First-principles data

With r²SCAN+rVV10, we obtain for orthorhombic AgLaBaSe3 in No. 63 (remark: without LO-TO splitting) a top zone-centre optical mode of 177 cm-1.
Calculations on V5S4 in I4/m with r²SCAN (remark: has imaginary modes; without LO-TO splitting) yield a top zone-centre optical mode of 387 cm-1.